Simulation summary

crystal & case & method & remark & result \\
\hline
aluminum–krypton neutral-atom pair in isolation & lowest state found, referenced to the free atoms & scalar-relativistic MP2 & not checked against measurements & E_int at R = 0.25 Å 5559.4 eV; E_int at R = 0.3 Å 3623.8 eV; E_int at R = 0.35 Å 2468.1 eV; E_int at R = 0.4 Å 1755.2 eV; E_int at R = 0.45 Å 1296.2 eV; E_int at R = 0.5 Å 980.3 eV \\
nickel–lutetium neutral-atom pair in isolation & lowest state found, referenced to the free atoms & scalar-relativistic LDA & not checked against measurements & E_int at R = 1.3 Å 22.93 eV; E_int at R = 1.4 Å 11.44 eV; E_int at R = 1.5 Å 4.550 eV; E_int at R = 1.6 Å 0.455 eV; E_int at R = 1.8 Å -3.357 eV; E_int at R = 2 Å -4.522 eV \\
zirconium–technetium neutral-atom pair in isolation & lowest state found, referenced to the free atoms & scalar-relativistic PBE0 & not checked against measurements & E_int at R = 0.7 Å 838.7 eV; E_int at R = 0.8 Å 507.5 eV; E_int at R = 0.9 Å 302.1 eV; E_int at R = 1 Å 178.6 eV; E_int at R = 1.1 Å 105.2 eV; E_int at R = 1.2 Å 60.98 eV \\
beryllium–phosphorus neutral-atom pair in isolation & lowest state found, referenced to the free atoms & scalar-relativistic CCSD(T) & not checked against measurements & E_int at R = 0.07 Å 7858.1 eV; E_int at R = 0.1 Å 4682.9 eV; E_int at R = 0.125 Å 3295.2 eV; E_int at R = 0.15 Å 2436.9 eV; E_int at R = 0.2 Å 1486.1 eV; E_int at R = 0.25 Å 998.8 eV \\
silver–mercury neutral-atom pair in isolation & lowest state found, referenced to the free atoms & scalar-relativistic ωB97M-V & not checked against measurements & E_int at R = 0.4 Å 8321.6 eV; E_int at R = 0.45 Å 5801.4 eV; E_int at R = 0.5 Å 4173.7 eV; E_int at R = 0.6 Å 2318.4 eV; E_int at R = 0.7 Å 1338.3 eV; E_int at R = 0.8 Å 791.3 eV \\
lithium–strontium neutral-atom pair in isolation & lowest state found, referenced to the free atoms & scalar-relativistic Hartree-Fock & not checked against measurements & E_int at R = 1.4 Å 10.40 eV; E_int at R = 1.5 Å 7.895 eV; E_int at R = 1.6 Å 6.149 eV; E_int at R = 1.8 Å 3.982 eV; E_int at R = 2 Å 2.725 eV; E_int at R = 2.2 Å 1.884 eV \\
potassium–scandium neutral-atom pair in isolation & lowest state found, referenced to the free atoms & scalar-relativistic Hartree-Fock & not checked against measurements & E_int at R = 1.1 Å 68.54 eV; E_int at R = 1.2 Å 49.13 eV; E_int at R = 1.3 Å 35.83 eV; E_int at R = 1.4 Å 26.24 eV; E_int at R = 1.5 Å 19.30 eV; E_int at R = 1.6 Å 14.24 eV \\
an isolated pair of neutral He and Tc atoms & lowest electronic state found, relative to the separate atoms & scalar-relativistic CCSD(T) & not checked against measurements & E_int at R = 0.3 Å 777.4 eV; E_int at R = 0.35 Å 550.5 eV; E_int at R = 0.4 Å 394.5 eV; E_int at R = 0.45 Å 285.9 eV; E_int at R = 0.5 Å 210.0 eV; E_int at R = 0.6 Å 118.3 eV \\